DFT results

LAK ΔSCF on r²SCAN geometries predicts that an O atom (neighbours Zn at 1.94 Å (which has 4 O), Zn at 1.98 Å (4 O), In at 2.14 Å (5 O), In at 2.49 Å (6 O); 2.4 Å from the defect) at interstitial H (charge -1; as H on metal; nearest metals Zn at 1.7 Å, In at 1.9 Å, Zn at 2.2 Å, In at 2.5 Å and Zn at 2.9 Å) in amorphous In-Zn oxide (In:Zn = 1:3) (remark: not checked against measurements; a learned potential made the glass; usually not the lowest form at this charge; without the cell's charged background, about 0.2 eV higher per unit of positive charge) has an EB(O 1s) − ⟨EB(O 1s, defect-free film)⟩ of -0.51 eV.
harmonic transition-state theory on optB88-vdW//rev-vdW-DF2 gives the reaction Rh(C2H4)2(acac)* → Rh(CH3C(O)CHC(CH2)O)(C2H4)2* + H* on Rh(211) precovered with 5.6 Al per nm² (1.78 nm² cell, acac: acetylacetonate) (remark: the same calculation in rev-vdW-DF2 missed its lab check on clean surfaces' barriers; it may split as it lands; may be too fast, as any rise to the separated fragments isn't counted) a log10(k1/s⁻¹), forward step, T = 200 °C of 6.5, a log10(k1/s⁻¹), forward step, T = 300 °C of 7.3 and a log10(k1/s⁻¹), forward step, T = 400 °C of 7.9.
HSE06 on r²SCAN geometries gives the recoil ejection of H from the surface of (110)-oriented Si slab with one Si-H bond per top atom, to which 1.6 HF per nm² is then added (H bonded to 1 surface Si atom and 0.71 Å lower than the highest atom, initial velocity along the outward normal, 1.25 nm² supercell, T = 0 K) (remark: the same calculation in r2SCAN missed its lab check on differences between elements' cohesive energies) an energy cost of removing a neutral hydrogen atom with all atomic positions fixed of 3.86 eV.
HSE06 predicts that Li on the Zn site adjacent to Na on the Zn site in wurtzite ZnO (charge -1, spin 1/2, about C1 symmetry, nucleus: O with 1 Li at 1.93 Å and 3 Zn at 1.93 to 1.95 Å, 2.92 Å from the atom with the most spin) has a ¹⁷O A_iso of -9.63 MHz, an A_dip(¹⁷O) (A∥ = A_iso + 2A_dip) of -9.15 MHz, a ¹⁷O quadrupolar coupling constant CQ of 2.56 MHz, an electric field gradient asymmetry parameter of 0.30, a spin density integrated over the atom's Voronoi cell of 0.051 electrons and a net s-electron spin within the atom's projector augmented-wave sphere of 0.002 electrons.
r²SCAN with a full core hole predicts that an O atom (neighbours Ga at 1.95 Å (which has 4 O), Ga at 1.95 Å (4 O), In at 2.25 Å (5 O), Zn at 2.32 Å (4 O); 1.58 Å from the defect) at an O vacancy (charge +2; the missing O was bonded to 1 In, 1 Ga and 1 Zn; nearest metals Ga at 1.9 Å, Zn at 2.1 Å, In at 3.0 Å, In at 3.1 Å and In at 3.4 Å) in a-In–Ga–Zn–O with cation ratio In:Ga:Zn = 1:2:1 (1 eV line broadening, absolute energy scale set by the measured peak of ZnO) (remark: not checked against measurements; a learned potential made the glass; the structure isn't a minimum in HSE06; includes a lasting rearrangement of the glass) has an O K-edge XAS peak cross-section (1st of 3 peaks) of 1.27 Mb, an O K-edge absorption cross section at the 2nd of 3 peaks of 0.82 Mb and an O K-edge absorption cross section at the 3rd of 3 peaks of 0.43 Mb.
r2SCAN gives an O atom (neighbours Ga at 1.86 Å (which has 4 O), Zn at 1.98 Å (4 O), Zn at 2.06 Å (4 O), In at 2.25 Å (6 O)) in a-In–Ga–Zn–O with cation ratio In:Ga:Zn = 2:1:3 (no defects, quench #6) (remark: not checked against measurements; a learned potential made the glass) an initial-state contribution to the O 1s binding energy shift from the average over O atoms in the defect-free film of 0.47 eV.
rev-vdW-DF2 gives Al(N(CH3)2)3 adsorbed on Al-terminated θ-CuAl2(001) precovered with 8.2 Cl per nm² (slab area 1.83 × 10⁻¹⁴ cm² per cell) (remark: a rough estimate, and no saddle; the path's top lies elsewhere) a barrier to passage of the molecule through the surface layer, measured from the gas phase of 1.07 eV.
LDA predicts that Sn-doped polar orthorhombic ZrO₂ (Pca2₁) with Sn on 6.25% of cation sites (εxx = εyy = -2% referred to the polar phase's (001) plane, this phase's own lowest-energy orientation, one SQS realization, Zr₃₀Sn₂O₆₄) (remark: not checked against measurements) has a shortest axis of the pseudocubic unit cell of 4.914 Å, an intermediate edge length of the pseudocubic cell of 5.112 Å and a longest pseudocubic lattice parameter of 5.235 Å.